Computed values

cubic antiperovskite ZnMn3C, ferromagnetically ordered | DFT (PBE) | magnetization M: 1.39 Bohr magnetons per atom [experiment: ZnMn3C (cubic perovskite, Pm-3m): saturation moment per atom = 0.942 μB (ferromagnetic cubic phase, extrapolated from 231 K)]
ordered PtGe0.5Si0.5 (No. 26) | DFT (PBEsol) | ΔHf: -0.61 eV per atom
MnFe3 (R-3m) | PET-OMat-S (machine-learned potential) | lowest zone-center optical phonon frequency (negative if imaginary): 153.5 cm⁻¹
1T-HfS2 (P-3m1) | PBE+D3(BJ) | elastic stiffness coefficient c33: 44.05 GPa | elastic stiffness coefficient c44: 12.29 GPa | νH: 0.211
Ga3AsP2O12 (No. 5), -1.6% (001) biaxial strain | DFT (PBEsol) | energy relative to the unstrained structure: 1.906 meV per atom | mean biaxial stress (tension positive): -1.093 GPa
Cu2InAlO4 (P-31m) | DFT (PBE) | theoretical band-gap energy: 0.93 eV
yttrium gallium nitride (YGaN2) (No. 26) | DFT (LDA) | orientationally averaged effective hole mass (harmonic average): 0.969 m_e
zinc selenide (ZnSe) (No. 186) | HSE06+D3(BJ)-ATM | theoretical smallest direct gap: 2.278 eV [experiment: ZnSe (F-43m): band gap = 2.69 eV (bulk, UV-Vis absorption)]
DyBi2O4Cl (P4/mmm) | DFT (r2SCAN) | theoretical band-gap energy: 0.50 eV
ordered Sn0.4Ge0.6Te (No. 12), strained +1.2% in shear between [100] and [010] | MACE-MPA-0 (machine-learned potential) | energy relative to the unstrained structure: 0.668 meV per atom | shear stress τ: 0.611 GPa
rocksalt YAs, under 1.5 GPa | DFT (r2SCAN) (remark: without LO-TO splitting) | highest optical phonon frequency at Γ: 183 cm⁻¹
KLiBi2O6 (R32), at 3 GPa | PBE0@PBE | theoretical band-gap energy: 1.62 eV